Computed values

Crystal & Space group & Theory & Birefringence Δn & Refractive index (RI) \\
\hline
YNb3O6 & P6322 & r2SCAN, of the electrons alone, at long wavelengths & 1.060 & 2.848 \\
AgPa3N4S2 & P-3m1 & HSE06, of the electrons alone, at long wavelengths & 0.050 & 2.931 \\